Simulation summary

According to r2SCAN+U, BiFe<sub>2</sub>SbO<sub>6</sub> (space group R3) has a theoretical band gap E<sub>g</sub> of 2.45 eV.
At the r2SCAN+U level, Cu<sub>2</sub>MnGeO<sub>4</sub> (space group Pmn2<sub>1</sub>) shows a highest magnetic moment on any atom of 4.06 μB, a saturation magnetization of 0.00 T and a lowest energy among non-FM spin configurations, referenced to FM of -1 meV per magnetic atom.
According to DFT-HSE06, InNbO<sub>2</sub>F<sub>2</sub> (space group Pna2<sub>1</sub>) has an atomic volume of 15.9 Å^3/atom.
According to DFT-PBEsol, the (021) surface of Ti3BO (space group Pnma) has a γ<sub>surf</sub> of 2.54 J/m^2.